Simulation summary

breakdown of CH2NC already adsorbed on Co/Si-terminated CoSi(100) into CH2* and CN* by rev-vdW-DF2 (remark: not checked against measurements) -> reaction energy for separately adsorbed reactants and products 0.02 eV